Calculated properties

LiCa2BiSe4 in P2/m; r2SCAN+rVV10 shifted to the HSE06 gap; refractive index at long wavelengths: 2.75; electronic permittivity: 7.56; refractive index at 589 nm: 3.07; birefringence at long wavelengths: 0.103; birefringence at 589 nm: 0.166; onset of direct absorption at 1 per μm: 2.41 eV